Simulation summary

Ir(211) surface step H2O(a) → OH(a) + H(a) (1.6 MeCp/nm² preadsorbed), 1.82 nm² surface supercell
functional: harmonic transition-state theory on rev-vdW-DF2
remark: this method missed its lab check on clean surfaces' barriers; any barrier to entering the layer is left out
base-10 logarithm of the reaction probability per incident gas molecule at 300 °C, if not blocked by the layer: -1.2

clean monoclinic HfO2(-111) surface, N atom (bonded to 2 C and Hf, and to Hf of the surface; one of 2 alike) of intact adsorbed Hf(NEtMe)4, adsorbate coverage of 0.76 per nm²
functional: r2SCAN ΔSCF on r2SCAN+rVV10 geometries
remark: not checked against measurements
N 1s core-level shift relative to N bonded to 2 C and one Hf in gas-phase Hf(NEtMe)4: -0.03 eV

Mo(CH2CHCH2)Cp(CO)2 adsorbed on Mo(110) precovered with 9.1 NH per nm², 1.75 nm² cell
functional: optB88-vdW//rev-vdW-DF2
remark: the same calculation in rev-vdW-DF2 missed its lab check on clean surfaces; it may split as it lands; the layer has a lower arrangement that the search missed
adsorption energy relative to that on the clean surface (positive = destabilized): 2.16 eV

amorphous indium gallium zinc oxide with an atomic ratio of In:Ga:Zn = 1:3:6, Zn atom (bonded to 4 O; 3.60 Å from the defect) at interstitial H (charge -1; as H on metal; nearest metals Zn at 1.6 Å, Zn at 1.9 Å, Zn at 2.7 Å, Ga at 2.9 Å and Zn at 3.3 Å)
functional: HSE06 on r2SCAN geometries
remark: such values missed their lab check; a learned potential made the glass; usually not the lowest form at this charge; includes a lasting rearrangement of the glass
⁶⁷Zn quadrupole coupling constant (C_Q): 28.0 MHz

wurtzite GaN, Cd replacing Ga next to Sn replacing Ga, charge +1, spin 1/2, about Cs symmetry, nucleus: Cd with 4 N at 2.13 to 2.25 Å, part of the defect, 2.25 Å from the atom with the most spin
functional: PBEsol on HSE06 geometries
remark: the isotropic part lacks core polarization
Fermi contact coupling constant of ¹¹¹Cd: 134 MHz
anisotropic ¹¹¹Cd hyperfine coupling constant b (A∥ = a + 2b): -28.7 MHz

free-standing ZrO2 slab (parent phase: tetragonal P42/nmc, orientation: (101), cation layers: 6), orientation referred to a 3.6 Å × 3.6 Å × 5.2 Å cell, uncovered faces, each 45 Å² cell containing 2 Dy in place of central-layer Zr plus 1 O vacancy
functional: r2SCAN+rVV10
remark: not checked against measurements; the doped film is only metastable
average bond-vector distortion on doping, cation layer 1 from the surface, two-face average: 0.14 angstrom
average bond-vector distortion on doping, cation layer 2 from the surface, two-face average: 0.14 angstrom
average bond-vector distortion on doping, cation layer 3 from the surface, two-face average: 0.36 angstrom

alpha-As2Se3, Re replacing As, 3-fold Se-coordinated 4e site, d_avg = 2.43 Å, each μ fixed at its elemental-phase value
functional: r2SCAN+rVV10 with HSE06 band edges
remark: a lower state may be missing; not checked against measurements
defect formation enthalpy with the Fermi energy at midgap: 2.14 eV
most stable charge state with the Fermi level at midgap: 0.00 e

IrO2 (P42/mnm), Mo migration by the vacancy mechanism, on Ir's site, paired with a vacancy of Ir, rich limits set by the pure elements or spontaneous vacancies, ignoring other compounds
functional: optB86b-vdW on r2SCAN geometries
remark: the same calculation in r2SCAN missed its lab check; a lower path may be missing; diffusion in real samples may be far faster
Ir-rich activation energy for diffusion via equilibrium vacancies: 6.76 eV
O-rich activation energy for diffusion via equilibrium vacancies: 3.92 eV

MoO2Br2 adsorbed on Si-terminated Mo3Si(110) precovered with 3.7 N(CH3)2 per nm², 1.35 nm² cell
functional: r2SCAN+rVV10//rev-vdW-DF2
remark: the same calculation in rev-vdW-DF2 missed its lab check on clean surfaces; the layer rearranges into a higher form than its reference, and a lower one may exist; the search may have missed a lower arrangement of the layer
adsorption energy ΔE_ads (exothermic negative): -3.19 eV

dielectric stack of HfO2 on nitrided SiO2 on the (001) surface of silicon, Hf atom (bonded to 5 O at 1.89 to 2.25 Å; 3.3 Å into the amorphous HfO2 from the SiO2/HfO2 interface nearest the channel's lower face) in a stack
functional: HSE06 ΔSCF
remark: atoms' shifts narrowly missed their lab check; one small model of the interface; a final state kept from drawing electrons into an empty level; the frozen core made Hf's shifts 21% too large in test molecules
core-level shift (CLS) of Hf 4f from its mean binding energy at interior sites of the amorphous HfO2: 0.24 eV

bare (010) face of beta-Ga2O3, C atom (bonded to 3 H and N; one of 4 alike) of intact adsorbed SiMe2(NMe2)2, adsorbate coverage of 0.73 per nm²
functional: r2SCAN ΔSCF on r2SCAN+rVV10 geometries
remark: not checked against measurements; the surface is metastable, as it has a lower form; at best metastable, as a reacted form is lower
C 1s photoemission peak shift on the binding-energy scale, taking C coordinated to 3 H and one N in vapor-phase SiMe2(NMe2)2 as zero: 1.01 eV
C 1s core-level shift in the initial-state approximation, referenced to C bonded to 3 H and N in gaseous Me2Si(NMe2)2: 2.19 eV
C 1s core-level shift due to final-state relaxation (reference: carbon attached to 3 H and one N in an isolated SiMe2(NMe2)2 molecule): -1.18 eV

Si(100)-(2×1) with two F atoms per dimer, one at each end, N atom (in C8H24N4Ta; bonded to 2 C and Ta; N-C 1.44 to 1.45 Å, N-Ta 2.04 Å; one of 2 alike) of reacted Ta(NMe2)5 (split into C8H24FN4Ta (with F from the slab, with no bond to the surface) and C2H6N (on Si)), adsorbate coverage of 0.85 per nm²
functional: r2SCAN on r2SCAN+rVV10 geometries
remark: other products may be lower
Q_Bader of N (ground state): -1.24 e
final-state partial charge on N from Bader analysis, including the charge of the core hole: -1.19 e
adsorbate's uptake of Bader electrons in response to core ionisation (overstates the charge transfer): 0.12